Simulation summary

According to ωB97M-V/SMD//B3LYP-D4, the process HF + SiF3(OSiH3) → SiF4 + SiH3(OH) in the aqueous phase (solutes in molecular (undissociated) form, 1 M in pure water, implicit solvation only) (remark: checked against only a few measurements; the continuum hydrates HF too weakly) has a ΔG at 25 °C of -10.3 kJ mol⁻¹ and a reaction energy (electronic, no ZPE or thermal corrections) of -5.2 kJ mol⁻¹.
At the LC-ωPBE-D3(BJ)/SMD//B3LYP-D4 level, the reaction of Ge(OH)3(OGeF2(OH)) with H2O in water to yield GeF2(OH)2 and Ge(OH)4 (solutes in molecular (undissociated) form, 1 M in pure water, implicit solvation only) (remark: checked against only a few measurements) shows a ΔG at 25 °C of -7.5 kJ mol⁻¹.